Simulation summary

[r2SCAN] Sn6SiC5 in Cm: average DOS within approximately ±0.4 eV of the Fermi level = 0.234 states/eV per atom
[LDA] Sn4C3Ge in No. 186: average DOS within approximately ±0.4 eV of the Fermi level = 0.142 states/eV per atom